When Hf4Al (I4/m) is calculated with HSE06, the calculated energy gap is 0.00 eV. We ran r2SCAN on Ba4Sn3O10 (I4/mmm) (remark: doubtful) and found that its hole conductivity effective mass (directional harmonic mean) is 1.434 m_0. We ran HSE06 on the indium phosphide InP (biaxial ε∥ = -1.5%, (110) plane) and found that its calculated energy gap is 1.43 eV. Measurements on unstrained InP (cubic, F-43m) find a band gap of 1.34 eV (293 K). We ran r2SCAN on tetragonal MgSO4 (I-4) (uniaxial strain ε = -1% along [001]) and found that its calculated direct gap Eg,dir is 6.418 eV.